Computed values

Crystal & Symmetry & System & Functional & Result \\
\hline
Lu & P63/mmc & -1% uniaxial strain along [0001] & PBEsol & N(E) within ~0.2 eV of EF 1.540 states/eV per atom; mean carrier speed at the Fermi energy 3.449 10⁵ m/s; isotropically averaged Drude plasma energy 4.480 eV; intraband plasma frequency ωp (E ∥ ab) 3.780 eV; Drude ħω_p (c-axis component) 5.626 eV; orientationally averaged ρλ figure of merit 9.321 10⁻¹⁶ Ω m² \\
ScInN2 & P3m1 & - & PET-OMat-S (machine-learned potential) & ΔHf -0.8 eV atom⁻¹ \\